crystal  space group  system  theory  minimum optical phonon frequency ω_min at the Γ point (imaginary modes negative) [1/cm]
cubic CsPbF3  -  -  CHGNet 0.3.0 (machine-learned potential)  -104.8
As2Se3  C2/m  under biaxial strain of +1% in the (100) plane  PBE+D3(BJ)  51.02